First-principles data

Calculations on MgYNO (space group Pca21) (on the lattice of MgLaNO) with DFT-PBEsol yield a bulk modulus of 44 GPa. Calculations on monoclinic Co₃Pt₃Cu intermetallic (space group Cm) with PET-OMat-S (machine-learned potential) yield a bulk modulus of 185 GPa. Calculations on tetragonal TiCoPtAl intermetallic (space group I4̄m2) with SevenNet-0 (machine-learned potential) yield a bulk modulus of 181 GPa. Calculations on YAgTe2 (space group P-3m1) with AM05 yield a bulk modulus of 57 GPa. With MACE-MPA-0 (machine-learned potential), we obtain for monoclinic Rh₄NiPtAl₆ intermetallic (space group C2/m) a bulk modulus of 192 GPa. Calculations on hexagonal PtAu₁₅ intermetallic (space group P6̄m2) with SevenNet-l3i5 (machine-learned potential) yield a bulk modulus of 146 GPa. With DFT-r2SCAN, we obtain for trigonal hafnium carbide (Hf₃C₂) (space group P3̄m1) a bulk modulus of 168 GPa. With PET-MAD-S 1.6 (machine-learned potential), we obtain for tetragonal zinc hafnium nitride (ZnHfN₂) (space group I4₁/amd) a bulk modulus of 182 GPa.